Computed values

r²SCAN gives rhombohedral Al4As2InP3 in R3m a cell volume per atom of 22.5 Å3/atom.
SevenNet-l3i5 (machine-learned potential) gives tetragonal B2CNiRhY in I-4m2 a VRH shear modulus G of 45.26 GPa, an E_VRH of 125.6 GPa, a C11 of 232.9 GPa, a C12 of 148.7 GPa, a C13 of 165.0 GPa and a C33 of 271.0 GPa.